1. AB-type thermal ALD of Mo on Mo(110) (A = MoH2(EtCp)2, B = CH₃OH), doses: 10 Pa for 2 s then 100 Pa for 10 s, with 5 s purges: a mean-field microkinetic model on RPBE//rev-vdW-DF2 (worse than guessing on published processes) (remark: this model missed its lab check; the precursor already loosens a ligand as it lands; the model has no sink for the precursor's carbon, so any that stays limits growth; no growth of Mo, with solid C favoured; that may be false, as this functional puts deposition too far uphill; the precursor alone deposits more if its residues can form a compound) net Mo GPC at 300 °C 0.00 atoms/nm², net Mo GPC at 400 °C 0.00 atoms/nm²